{"compound": "interstitially O-doped asymmetric Σ75 52.2° (3 -4 0)/(2 -11 10) GB of CsCl-type NiAl", "system": "MLFF-screened site, rank 2 out of 141 counting from the most stable, areal solute concentration 0.81 atoms/nm²", "method": "DFT-r2SCAN", "remark": "not checked against measurements; counted from an added atom in the bulk, though it's lower there on a host's site; may depend on the cell's size", "segregation energy from an interstitial site in bulk NiAl (negative if bound) [eV]": -1.94}
{"compound": "interstitial N at the coincidence interface of NiAl(110) with N-terminated wurtzite AlN(000-1)", "system": "one solute atom per 0.93 nm², matched at 8:11 surface cells, rotated by 12.4°, AlN strained by 3.7% and -2.7%", "method": "RPBE", "remark": "not checked against measurements; an idealized interface, with no sites tried inside the AlN", "E_seg at the most stable site, relative to a bulk NiAl interstitial site (negative = bound) [eV]": -2.03}